Computed values

HSE06 + spin-orbit coupling run on AgCuHgSiS4 (I-4), holes finished: thermoelectric power (TEP) at 900 K with doping of 1e+18 per cubic centimetre = 810 μV/K, thermoelectric power (TEP) at 900 K with doping of 1e+19 per cubic centimetre = 613 μV/K, thermoelectric power (TEP) at 900 K with doping of 1e+20 per cubic centimetre = 415 μV/K, thermoelectric power (TEP) at 900 K with doping of 1e+21 per cubic centimetre = 221 μV/K
r²SCAN+rVV10 run on Sr(H2PO2)2 (C2/c), at 300 K finished: median phonon group velocity (heat-carrying modes, κ_max direction) = 2.3 km s⁻¹, median phonon scattering time for heat-carrying modes in the direction of best heat conduction = 7.0 ps
r2SCAN meta-GGA run on Cr2GaYSr2O7 (Ima2) finished: antiferromagnetic ordering temperature = 367 K, TMF = 1060 K, TCW = -1180 K
r2SCAN meta-GGA run on amorphous Ca52W27Ni11Hf10 (remark: a learned potential made the glass; the density missed its lab check) finished: mean coordination by solid-angle shells = 11.967, mean bond length by solid-angle shells = 3.368 Å